Simulation summary

reaction Mo(C6H6)* → Mo(cyclo[CCHCHCHCHCH])* + H* on Si-terminated Mo5Si3(110) by r2SCAN+rVV10//rev-vdW-DF2 (remark: this method puts whole depositions too far uphill) => reaction energy for separately adsorbed reactants and products 0.72 eV
orthorhombic TiSi (Pnma, no. 62), Ga diffusion via vacancies, Si-site substitution plus Si vacancy, b < c < a cell convention by DFT (r2SCAN) (remark: not checked against measurements; activation energies built on it missed their lab check) => Em along [100] 2.98 eV, upper bound on the migration barrier for three-dimensional diffusion 3.09 eV, highest saddle-point energy for solute jumps, relative to the most stable solute–vacancy pair 2.88 eV
Si3H8* → SiH3SiHSiH3* + H* step on a NiSi(111) slab with Ni/Si termination and 1.9 acac per nm² already adsorbed, 1.54 nm² cell, acac: acetylacetonate by harmonic transition-state theory on optB88-vdW//rev-vdW-DF2 (remark: the same calculation in rev-vdW-DF2 missed its lab check on clean surfaces' barriers; any barrier to entering the layer is left out) => common logarithm of the reaction probability per surface collision from the gas phase at 300 °C, layer blocking not included -0.1
Mo2C (Pbcn), B migration by the interstitial mechanism, at the highest saddle for diffusion within the (010) plane, B next to 1 C, host C displaced off the lattice sites by DFT (r2SCAN) => closest B-C contact 1.65 Å, distance from B to the nearest ideal C lattice site (vacant) 0.22 Å
amorphous Ga2O3, Ga atom (with a share of the trapped electrons; neighbours O at 1.91, 1.91 and 1.92 Å; nearest metal Ga at 2.53 Å; 1.49 Å from the defect) at an O vacancy with one H 3.0 Å away (charge -1; as H on metal; the missing O was bonded to 3 Ga; the metals nearest to the vacant site are Ga at 1.5 Å, Ga at 1.8 Å, Ga at 2.3 Å, Ga at 3.2 Å and Ga at 3.5 Å) by HSE06 ΔSCF on r2SCAN geometries (remark: not checked against measurements; a learned potential made the glass; metals trap two of the electrons; without the cell's charged background, about 0.2 eV higher per unit of positive charge) => ΔEB(Ga 2p) with respect to the pristine-film Ga average -0.34 eV
amorphous In-Ga oxide (In:Ga = 2:1), In atom (with a share of the trapped electrons; neighbours O at 2.17, 2.23, 2.23 and 2.28 Å; nearest metal In at 3.07 Å; 5.59 Å from the defect) at interstitial H (charge -1; as a hydroxyl; nearest metals In at 2.6 Å, In at 2.6 Å, Ga at 2.8 Å, Ga at 2.9 Å and In at 2.9 Å) by DFT (r2SCAN) (remark: such values missed their lab check, which had only other elements; a learned potential made the glass; it may ionize in a larger cell; metals trap two of the electrons, and in HSE06 such forms are almost never as stable as charge +1; includes a lasting rearrangement of the glass) => C_Q(¹¹⁵In) 59 MHz, electric field gradient asymmetry parameter 0.28
In-Ga-O in the amorphous phase (In:Ga at. ratio 1:2), O atom (of a hydroxyl; neighbours Ga at 1.96 Å (which has 5 O), In at 2.17 Å (6 O), In at 2.64 Å (7 O); H at 1.000 Å; 1.0 Å from the defect) at an O vacancy holding two H (charge +2; as one H on metal and a hydroxyl; the missing O was bonded to 1 In and 2 Ga; nearest metals Ga at 1.9 Å, In at 2.2 Å, Ga at 2.5 Å, Ga at 2.8 Å and Ga at 3.6 Å) by DFT (r2SCAN) (remark: such values missed their lab check; a learned potential made the glass) => ¹⁷O QCC (C_Q) 4.71 MHz, electric field gradient asymmetry parameter 0.69
one adsorbed Au atom on a (110)-oriented Ta substrate compressed by 3% along both in-plane directions by r2SCAN+rVV10 (remark: this method missed its lab check on metal adatoms) => E_ads (vs. isolated atom, negative = bound) -4.790 eV
pristine Ir(111) slab, gain peak (mostly the C-H stretch of CH bonded to two C and Ru) in the infrared difference spectrum (after less before, reacting groups only, field normal to the surface, 20 cm-1 line width) of the step RuCp2 → Ru(C5H5)* + C5H5*, 1.0 nm² per periodic cell by r2SCAN+rVV10 (remark: not checked against measurements; the product may have lower forms) => per-cell gain in infrared absorption intensity, given as that of one equally tall line 1.9 km/mol
interstitial H in amorphous In-Sn oxide (In:Sn = 9:1), charge -1, with H bonded to In at 1.76 Å, In at 1.97 Å, and 2.49 Å from the nearest O by DFT (r2SCAN) (remark: a learned potential made the glass; this method's wavenumbers just missed their lab check) => maximum harmonic vibrational wavenumber of H 1827 cm-1, QB(H) -0.43 e
an O vacancy with added 2 H near the interface of amorphous HfO2 on amorphous Al2O3, 0.1 Å into the amorphous Al2O3 from interface 1 by DFT (r2SCAN) (remark: one site in one model; includes a wider rearrangement of the stack; not checked against measurements) => EB (positive = exothermic binding) from 2 atomic H, same charge +1 on both sides of the reaction 4.54 eV, EB (positive = exothermic binding) from 2 atomic H, same charge 0 on both sides of the reaction 6.19 eV, −ΔE for the capture of 2 free H atoms, EF at the CBM of a-HfO2 6.19 eV
monoclinic ZrO2 (P21/c), Y on Zr's site next to a vacancy of O, charge 0, spin 1/2, on the O site with 3 Zr at a mean 2.09 Å, about C1 symmetry, nucleus: Y with 6 O at 2.16 to 2.29 Å, part of the defect, 4.08 Å from the atom with the most spin by hybrid DFT (HSE06) => local spin population from Voronoi analysis 0.144 electrons, Ns↑ − Ns↓ in the atom's PAW sphere 0.008 electrons, PAW-sphere p spin population of the atom 0.027 electrons, d-projected spin magnetization within the atom's PAW sphere 0.042 electrons, f-electron spin density integrated over the atomic PAW sphere 0.003 electrons
decomposition of surface-bound CH4 to surface-bound CH3 and H on Si-terminated NiSi2(111) bearing a CH3 precoverage of 5.2 per nm², slab cell with a surface area of 1.15 nm² by harmonic transition-state theory on rev-vdW-DF2 (remark: this method missed its lab check on clean surfaces' barriers) => log10 k_fwd (s⁻¹) at 200 °C -7.0, log10 k_fwd (s⁻¹) at 300 °C -4.1, log10 k_fwd (s⁻¹) at 400 °C -2.0, log10 of the reverse reaction rate per site in s⁻¹ at unit coverages and 300 °C -2.3, common logarithm of the reaction probability per surface collision from the gas phase at 300 °C, layer blocking not included -15.3
reaction Ru(Me-amd)2(CO)2* → Ru(Me-amd)(CO)2* + Me-amd* on Ru(10-15) precovered with 5.9 CO per nm², 1.69 nm² cell, Me-amd: N,N'-dimethylacetamidinate by harmonic transition-state theory on RPBE//rev-vdW-DF2 (remark: any barrier to entering the layer is left out; may be too fast, as any rise to the separated fragments isn't counted) => common logarithm of the reaction probability per surface collision from the gas phase at 300 °C, layer blocking not included -19.8
Ni on the Al site at the Σ5 (310)[001] symmetric tilt grain boundary of L1_2 Al3Sc, GB solute coverage = 0.95 atoms nm⁻² by LAK + Landauer transport (remark: the same calculation in r2SCAN missed its lab check on pure metals' clean boundaries; may not be converged) => additional specific resistance due to the solute 0.060 fΩ m², AR 1.87 fΩ m², electron reflection coefficient R (mean) 51.9 %, conductance per area from the Landauer formula 0.2779 ×10¹⁵ S/m²
α-cristobalite SiO2(101) with 4.9 single silanols per nm², C atom (in C5CrO5; bonded to O and Cr; C-O 1.15 Å, C-Cr 1.83 Å) of the adsorbed product of the step Cr(CO)6 → Cr(CO)5* + CO, coverage 0.61 per nm² by r2SCAN ΔSCF on r2SCAN+rVV10 geometries (remark: not checked against measurements; the product may have lower forms; less sure, as electrons probably drifted into a level that the hole pulls down) => BE(C 1s) − BE(C 1s of C bonded to O and Cr in gaseous Cr(CO)6) -1.59 eV, C 1s final-state shift referenced to the C bonded to Cr and O in Cr(CO)6(g) -0.64 eV
amorphous oxide with a metal composition of In:Ga:Zn = 3:2:1, O atom (bonded to 3 In and 1 Ga; 3.66 Å from the defect) at an O vacancy (charge +2; the missing O was bonded to 2 In, 1 Ga and 1 Zn; nearest metals In at 2.5 Å, Zn at 2.5 Å, In at 2.6 Å, Ga at 3.1 Å and Ga at 3.1 Å) by LAK on r2SCAN geometries (remark: such values missed their lab check; a learned potential made the glass) => ¹⁷O QCC (C_Q) -1.68 MHz
a-InGaZnO4 with 6.9 surface OH sites per nm², band of the Al-O stretch of O bonded to Al, Ga and In (mixed with the In-O stretch of O bonded to Al, Ga and In; one mode per cell) at the reacting site after the step O-AlMe(OiPr)* + H2O → O-Al(OH)(OiPr)* + CH4 (earlier: AlMe2(OiPr) monomer binds at O-H and loses Me as CH4), 1.2 nm² per periodic cell by DFT (PBEsol) (remark: not checked against measurements; one small patch, and a learned potential made the glass; the product may have lower forms; rough, from few k-points) => integrated IR absorption intensity per cell, summed over both in-plane polarisations 780 km/mol
In-Zn-O in the amorphous phase (In:Zn at. ratio 2:1), O atom (bonded to 1 In and 2 Zn; 1.97 Å from the defect) at interstitial H (charge +1; as a hydroxyl; nearest metals Zn at 2.4 Å, In at 2.5 Å, Zn at 2.5 Å, In at 2.9 Å and Zn at 3.1 Å) by DFT (r2SCAN) (remark: not checked against measurements; a learned potential made the glass; without the cell's charged background, about 0.2 eV higher per unit of positive charge; with the core hole its sign may differ) => initial-state chemical shift of the O 1s binding energy from its mean in the defect-free film -0.48 eV, ΔEB(O 1s, initial state) with respect to the same site in the defect-free cell 0.27 eV
cubic CoSi (P2_13, no. 198), freestanding 0.76-nm-thick (111)-oriented thin film, top surface Co-terminated (cut 0.71 Å above the next Si layer), bottom surface different, 12 atomic layers, ordered O coverage of 3 nm⁻² on the top surface only by PBEsol on rescaled r2SCAN geometries (remark: functionals differ widely on its moments; another spin state competes) => largest local magnetic moment on any atom 0.29 Bohr magnetons, lowest site magnetic moment (largest moment taken as positive) -0.12 Bohr magnetons, signed sum of atomic magnetic moments in the 25-atom cell 1.53 Bohr magnetons
oxygen vacancy in amorphous indium–gallium–zinc oxide (In:Ga:Zn atomic ratio 5:1:3) by DD-PBE0 (remark: a learned potential made the glass; not checked against measurements) => standard deviation among samples of the long-range migration barrier measured from the deepest site, charge +2 0.18 eV
the transition state of the gas-phase protolysis Rh(CH3O)2Cl + CH3OH → Rh(CH3O)3 + HCl, singlet path by ωB97X-D3(BJ) => r(H–Cl) for the bond being formed 1.36 Å, Mayer's bond order for the nascent hydrogen-chlorine bond 0.79
pristine palladium (111) substrate, F atom (bonded to 3 Pd of the surface; one of 2 alike) of reacted F2 (split into 2 × F (on Pd)), θ = 0.95 nm⁻² by r2SCAN ΔSCF on r2SCAN+rVV10 geometries (remark: its lab check passed, but had no case like this; other products may be lower) => F 1s BE (vs. EF, one-point calibration to experiment) 681.99 eV
Nd/Al co-doped SrTiO3 perovskite (2 Nd replacing Sr and 2 Al replacing Ti per 8 f.u.), one SQS configuration, stress-free cell, SG Cm, axes ordered a ≤ b ≤ c (pseudocubic), single domain, 0 K, fixed strain by DFT (PBEsol) (remark: the same calculation in r2SCAN+rVV10 missed its lab check; functionals disagree on whether it's polar; seems to include a switch that may be irreversible; the cell is polar, so this may be a frozen ferroelectric's response; omits the quantum motion that keeps real SrTiO3 non-polar) => effective k value along a over ±1 MV/cm 140, induced polarization P_ind (1 MV/cm, E ∥ a, stiffer sense) 7.84 μC/cm2, a-axis stored energy density U at 1 MV/cm for the stiffer polarity 3.44 J/cm³, induced polarization along the a axis at 1 MV/cm for the softer field polarity 16.82 μC/cm2, Wst (1 MV/cm, E ∥ a, softer sense) 3.66 J/cm³